Be3PoTe2 (space group P3m1); perturbation theory for the dielectric response (r2SCAN); high-frequency dielectric constant ε∞ used in the polaron model: 7.35
Li2Zn4O5 (space group Pnnm); DFT-r2SCAN; high-frequency dielectric constant ε∞ used in the polaron model: 3.92; static dielectric constant ε0 in the Fröhlich polaron model: 9.5
Ti2O3F2 (space group I41/amd); DFT-r2SCAN; high-frequency dielectric constant ε∞ used in the polaron model: 4.76
beta-LiGaO2; DFT-r2SCAN; high-frequency dielectric constant ε∞ used in the polaron model: 3.11; static dielectric constant ε0 in the Fröhlich polaron model: 6.6